{"formula": "hydroxylated α-cristobalite SiO2(101) (single silanols, 4.9 OH/nm²)", "case": "band of the antisymmetric C-H stretch of CH3 bonded to O (6 modes per cell) at the reacting site after the step Hf-O-H* + Ti(OMe)4 → Hf-O-Ti(OMe)3* + MeOH (earlier: HfCl4 binds at O-H and loses Cl as HCl, then H2O replaces the grafted group's Cl with OH, releasing HCl (three times)), 1.6 nm² surface cell", "xc": "GGA-PBEsol", "remark": "the product may have lower forms", "mean bond distance of the stretching bonds [Å]": 1.105}